First-principles data

At the harmonic transition-state theory on r²SCAN+rVV10//rev-vdW-DF2 level, the reaction O3* → O2* + O* on Ir(111) precovered with 9.7 O per nm² (1.03 nm² cell) (remark: the same calculation in rev-vdW-DF2 missed its lab check on clean surfaces' barriers; the layer rearranges into a higher form than its reference, and a lower one may exist; the search may have missed a lower arrangement of the layer; the barrier may be too low, as DFT didn't follow the whole path; any barrier to entering the layer is left out) shows a log10(s$_{r}$) at 300 °C, with s$_{r}$ the reactive sticking coefficient without blocking by the layer of 0.0. At the harmonic transition-state theory on RPBE//rev-vdW-DF2 level, the loss of one O atom from adsorbed HCHO to the Mo(110) surface, leaving CH$_{2}$* and O*, at a CH$_{2}$CHCHCH$_{2}$ precoverage of 1.8 per nm² (simulation cell of 1.12 nm² in the surface plane) (remark: the layer has a lower arrangement that the search missed; any barrier to entering the layer is left out) shows a log10(s$_{r}$) at 300 °C, with s$_{r}$ the reactive sticking coefficient without blocking by the layer of 0.0. At the harmonic transition-state theory on rev-vdW-DF2 level, the decomposition of CH$_{3}$OH* to CH$_{2}$OH* + H* over Rh(211) in the presence of coadsorbed cyclopentadienyl (Cp) at 1.7 nm⁻² (simulation cell of 1.78 nm² in the surface plane) (remark: this method missed its lab check on clean surfaces' barriers; the search may have missed a lower arrangement of the layer; any barrier to entering the layer is left out) shows a log10(s$_{r}$) at 300 °C, with s$_{r}$ the reactive sticking coefficient without blocking by the layer of -1.6. According to harmonic transition-state theory on optB88-vdW//rev-vdW-DF2, the loss of one H atom from adsorbed CH$_{3}$OH to the Ru(0001) surface, leaving CH$_{2}$OH* and H*, at a CH$_{3}$ precoverage of 5.9 per nm² (simulation cell of 1.02 nm² in the surface plane) (remark: the same calculation in rev-vdW-DF2 missed its lab check on clean surfaces' barriers; any barrier to entering the layer is left out) has a log10(s$_{r}$) at 300 °C, with s$_{r}$ the reactive sticking coefficient without blocking by the layer of -5.3.